Calculated properties

With r2SCAN, we obtain for Mn diffusion via vacancies in trimolybdenum silicide in Pm-3n (substituting for Mo, as a complex with a vacant Mo site) a Bader atomic charge of manganese in the transition-state configuration of 0.15 e, a transition-state manganese magnetic moment of 2.43 Bohr magnetons, a relaxation volume at the saddle point of -5.9 Å^3, a nearest manganese-molybdenum distance at the transition state of 2.41 Å and a nearest manganese-silicon distance at the transition state of 2.51 Å.